Computed values

iron cobalt silicide (Fe3CoSi4) in R3, double counting: fixed, bands: r2scan, kelvin: 600 by r²SCAN+DMFT at 600 K with a fixed double counting -> resistivity's change with a tenth of the assumed scattering rate 47 %